Simulation summary

| formula | space group | system | theory | result |
|---|---|---|---|---|
| Au3Pd2Sb2Si3 | P2/m | - | PET-OMat-S (machine-learned potential) | energy of formation 0.0 eV per atom |
| CaSr2F6 | P-3m1 | neutral vacant Ca site, supercell size: 36 atoms | DFT-LDA | mean outward shift of the defect site's first shell of neighbours 0.186 Å; largest shift of a host atom 0.224 Å |